Simulation summary

We ran transition-state theory on optB88-vdW//r²SCAN+rVV10 on the reaction [C6H5S]* + HfCp(NMe2)3 → NMe2* + [C6H5S]Hf(C5H5)(NMe2)2 (HfCp(NMe2)3 = (cyclopentadienyl)tris(dimethylamido)hafnium) at a full inhibitor layer of benzenethiol (bound by PhSH → C6H5S* + ½ H2; 5.4 per nm²), less one molecule per cell, on bare Cu(111) (1.48 nm² cell, gas at 10 Pa) (remark: not checked against measurements; a higher saddle may lie on the way; a surface atom is drawn up, over an unknown barrier; an inhibitor lifts off the surface, over an unknown barrier; from a constrained structure, not a true saddle; with estimated vibrations) and found that its Arrhenius activation energy of the reaction from the adsorbed state (250 °C) is 1.68 eV, its log10 of the rate constant of the reaction from the adsorbed state in s⁻¹ (250 °C) is -3.5 and its log10 of the reaction probability per collision (250 °C) is -25.6. We ran transition-state theory on rev-vdW-DF2//r²SCAN+rVV10 on the reaction HfCl4 → HfCl3* + Cl* at a full inhibitor layer of aniline (bound by aniline → C6H6N* + ½ H2; 4.5 per nm²), less one molecule per cell, on bare (100) face of TiN (surface cell area 1.78 nm², p = 10 Pa) (remark: not checked against measurements; from a constrained structure, not a true saddle; the top may be a constrained point on the way into the layer; with estimated vibrations) and found that its Arrhenius activation energy of the reaction from the adsorbed state (250 °C) is 0.55 eV, its log10 of the rate constant of the reaction from the adsorbed state in s⁻¹ (250 °C) is 8.2, its log10 of the reverse rate constant in s⁻¹ (250 °C) is -9.4 and its log10 of the reaction probability per collision (250 °C) is -4.7. We ran transition-state theory on ωB97M-V//r²SCAN+rVV10 on the reaction C3H7Cl2Si* + H2O → C3H8Cl2OSi + H* at a full inhibitor layer of trichloro(propyl)silane (bound by Si(nPr)Cl3 + H* → SiC3H7Cl2* + HCl; 2.6 per nm²) on amorphous Si3N4 with 4.3×10¹⁴ cm⁻² NH2 and 4.3×10¹⁴ cm⁻² NH (surface cell area 1.16 nm², p = 10 Pa) (remark: r2SCAN+rVV10 missed its lab check on layers' densities and losses; a higher saddle may lie on the way; its edge-sharing tetrahedra may be unusually reactive; one patch of a glass that a learned potential made; the slab has a lower form) and found that its Arrhenius activation energy of the reaction from the adsorbed state (250 °C) is 1.18 eV, its log10 of the rate constant of the reaction from the adsorbed state in s⁻¹ (250 °C) is -0.2, its log10 of the reverse rate constant in s⁻¹ (250 °C) is -1.5 and its log10 of the reaction probability per collision (250 °C) is -12.8. We ran transition-state theory on rev-vdW-DF2//r²SCAN+rVV10 on the reaction [C4H9S]* + MoCl5 → Cl* + [C4H9S]MoCl4 at a full inhibitor layer of butanethiol (bound by BuSH → C4H9S* + H*; 0.7 per nm²) on dried amorphous SiO2 surface exposing strained Si sites (free OH density 1.4 nm⁻²) (surface cell area 1.45 nm², p = 10 Pa) (remark: not checked against measurements; an unconfirmed saddle; one patch of a glass that a learned potential made; the slab has a lower form; with estimated vibrations) and found that its Arrhenius activation energy of the reaction from the adsorbed state (400 °C) is 0.86 eV, its log10 of the rate constant of the reaction from the adsorbed state in s⁻¹ (400 °C) is 6.8, its log10 of the reverse rate constant in s⁻¹ (400 °C) is 5.3 and its log10 of the reaction probability per collision (400 °C) is -6.8.